Simulation summary

formula, case, functional, remark, result
α-cristobalite SiO2(101) with 4.9 single silanols per nm², "reaction O-Hf(C5H5)(OH)2* + H2O → O-Hf(OH)3* + CpH (co-reactant's ligand exchange; following O-H* + HfCp(NMe2)3 → O-Hf(C5H5)(NMe2)2* + HNMe2 and then O-Hf(C5H5)(NMe2)2* + H2O → O-Hf(C5H5)(NMe2)(OH)* + HNMe2 and then O-Hf(C5H5)(NMe2)(OH)* + H2O → O-Hf(C5H5)(OH)2* + HNMe2; the grafted Hf is bonded to one O of the surface), 1.63 nm² cell", transition-state theory on r2SCAN+rVV10, this method missed its lab check on barriers; a higher saddle may lie on the way, "log10 of the rate constant of crossing the barrier in s⁻¹ (from the adsorbed state, 300 °C) 3.2; log10 of the rate constant of crossing the barrier in s⁻¹ (from the adsorbed state, 400 °C) 4.7"
"(001)-(2×1) surface of Si, clean away from the reaction site", "reaction SnH2* → Sn* + H2(g) (elimination from an adsorbed fragment; the group's H leaves with one of its own H atoms) bridging neighbouring atoms of two dimers in one row (Si and Si), in-plane supercell area 2.36 nm²", transition-state theory on HSE06-D3(BJ)//r2SCAN+rVV10, "not checked against measurements; a state with two lone dangling bonds may have a lower, spin-polarized form", log10 of the rate constant of crossing the barrier in s⁻¹ (400 °C) 1.0; log10 of the rate constant of crossing the barrier in s⁻¹ (600 °C) 3.9; log10 of the rate constant of crossing the barrier in s⁻¹ (800 °C) 5.8; log10 of the rate constant of crossing the barrier in s⁻¹ (1000 °C) 7.0
otherwise hydrogen-covered silicon (001)-(2×1) surface, "reaction Ge2H6(g) → GeH3* + GeH3* (dissociative adsorption) at the two atoms of one dimer (bare Ge and bare Ge), in-plane supercell area 2.36 nm²", transition-state theory on ωB97M-V//r2SCAN+rVV10, r2SCAN+rVV10 missed its lab check on barriers, "log10 of the rate constant of crossing the barrier in s⁻¹ (from the adsorbed state, 800 °C) 9.2; log10 of the rate constant of crossing the barrier in s⁻¹ (from the adsorbed state, 1000 °C) 9.6"
otherwise H-covered 4H-SiC(000-1), "reaction PH2* → PH* + H* (decomposition of an adsorbed fragment; the group's H moves to a surface C atom that is two bonds from its site) at two neighbouring top atoms (C-PH2 and bare C), 0.98 nm² cell", transition-state theory on HSE06-D3(BJ)//r2SCAN+rVV10 with a ωB97M-V cluster correction, r2SCAN+rVV10 missed its lab check on barriers, log10 of the rate constant of crossing the barrier in s⁻¹ (1100 °C) 10.6; log10 of the rate constant of crossing the barrier in s⁻¹ (1350 °C) 10.9; log10 of the rate constant of crossing the barrier in s⁻¹ (1600 °C) 11.2
"otherwise H-covered GaN(0001), strained by +1.5% in its plane", "reaction NH2* + H* → NH3(g) (recombinative desorption) at two neighbouring top atoms (Ga-NH2 and Ga-H), H on three top atoms in four, 1.08 nm² cell", transition-state theory on r2SCAN+rVV10, this method missed its lab check on barriers; the products lie above the transition state, log10 of the rate constant of crossing the barrier in s⁻¹ (700 °C) 6.0; log10 of the rate constant of crossing the barrier in s⁻¹ (900 °C) 7.2; log10 of the rate constant of crossing the barrier in s⁻¹ (1100 °C) 8.0
"beta-Si3N4 (0001) surface, 6.0 NH2/nm² + 6.0 NH/nm²", "reaction N-ZrCl3* + NH3 → N-ZrCl2(NH2)* + HCl (co-reactant's ligand exchange; following N-H* + ZrCl4 → N-ZrCl3* + HCl; the grafted Zr is bonded to one N and three NH2 of the surface), in-plane supercell area 1.50 nm²", transition-state theory on ωB97M-V//r2SCAN+rVV10, r2SCAN+rVV10 missed its lab check on barriers; the products lie above the transition state; the saddle may be that of another motion, "log10 of the rate constant of crossing the barrier in s⁻¹ (from the adsorbed state, 300 °C) 1.7; log10 of the rate constant of crossing the barrier in s⁻¹ (from the adsorbed state, 400 °C) 3.4"
Re(0001) whose terrace holds 1.0 Cl atoms per nm², "etch step *ReCl + *Cl → ReCl2(g) (the Re is an adatom, and takes Cl from the terrace), 1.05 nm² slab cell", transition-state theory on RPBE//r2SCAN+rVV10, not checked against measurements; a higher saddle may lie on the way; the products lie above the transition state, log10 of the rate constant of crossing the barrier in s⁻¹ (25 °C) -0.4; log10 of the rate constant of crossing the barrier in s⁻¹ (250 °C) 5.4; log10 of the rate constant of crossing the barrier in s⁻¹ (600 °C) 8.5
otherwise hydrogen-terminated Ge(110) surface, "reaction H2Se(g) → SeH* + H* (dissociative adsorption) at two bonded surface atoms (bare Ge and bare Ge), in-plane supercell area 1.36 nm²", transition-state theory on r2SCAN+rVV10, this method missed its lab check on barriers, "log10 of the rate constant of crossing the barrier in s⁻¹ (from the adsorbed state, 300 °C) 11.2; log10 of the rate constant of crossing the barrier in s⁻¹ (from the adsorbed state, 400 °C) 11.4; log10 of the rate constant of crossing the barrier in s⁻¹ (from the adsorbed state, 500 °C) 11.5"